Simulation summary

We ran PBE on a sheet of HfZrP2Br2 and found that its average nearest-neighbor distance ⟨d_NN⟩ is 2.619 angstrom, its height difference Δz between the highest and lowest atoms is 3.611 angstrom, its unit-cell parameter a is 3.575 angstrom, its unit-cell edge length b is 6.514 angstrom and its ⟨d⟩ from the P site to its 3 NNs is 2.562 angstrom.